Simulation summary

[DFT (r2SCAN)] KLiZnP2O7 (space group Pmc21): density = 2.95 g/cm³
[DFT (r2SCAN)] La-Pt-Au-Sn compound La₂PtAu₃Sn₄ (space group P4̄m2): density = 10.6 g/cm³
[DFT (r2SCAN)] Ca-Pd-Ga compound Ca₃Pd₈Ga (space group R3m): density = 7.84 g/cm³
[DFT (r2SCAN)] Mg2HfNb3N6 (space group C2/m): density = 7.67 g/cm³
[r2SCAN+rVV10] C13H17NO (space group P21): density = 1.27 g/cm³
[r2SCAN+rVV10] C9H3DyO6 (space group P4322): density = 1.69 g/cm³
[DFT (r2SCAN)] Sr-Mg-Sn compound SrMgSn₆ (space group Amm2): density = 5.91 g/cm³
[DFT (r2SCAN)] La2MgNi4Sn3 (space group P-4m2): density = 7.36 g/cm³
[DFT (r2SCAN)] V-Pd compound V₃Pd (space group Cmmm): density = 7.81 g/cm³
[DFT (r2SCAN)] strontium palladium tin germanide Sr₂Pd₃SnGe₄ (space group P4̄m2): density = 7.21 g/cm³
[DFT (r2SCAN)] barite-type barium selenate: density = 4.90 g/cm³
[DFT (r2SCAN)] calcium copper zinc germanide Ca₂CuZn₃Ge₄ (space group P4̄m2): density = 5.62 g/cm³
[DFT (r2SCAN)] BrF₂NaPb (space group P4mm): density = 5.12 g/cm³
[DFT (r2SCAN)] gallium chromium selenide GaCr₃Se₅ (space group C2/m): density = 5.15 g/cm³
[DFT (r2SCAN)] Sr-In-Ga compound SrIn₃Ga (space group I4mm): density = 6.19 g/cm³
[DFT (r2SCAN)] Ba-Ru-Zn compound BaRuZn₃ (space group Imma): density = 6.50 g/cm³